First-principles data

formula; space group; system; functional; calculated smallest direct gap [eV]
potassium yttrium hafnium oxide (KYHf2O6); Amm2; using the KLaHf2O6 cell parameters; DFT-PBEsol; 4.396